Simulation summary

h-BN (P63/mmc), B on N's site, at the measured lattice, charge +1, spin 1/2, about C1 symmetry, nucleus: B with 2 N at 1.41 to 1.44 Å and 1 B at 1.83 Å, 1.83 Å from the atom with the most spin by hybrid DFT (HSE06) (remark: the state is in doubt) → nuclear quadrupole coupling constant of ¹¹B 3.61 MHz, nuclear quadrupole coupling asymmetry η 0.62, atomic spin population (Voronoi partitioning) 0.197 electrons, PAW-sphere s spin population of the atom 0.029 electrons, l = 1 component of the spin population in the atom's PAW sphere 0.111 electrons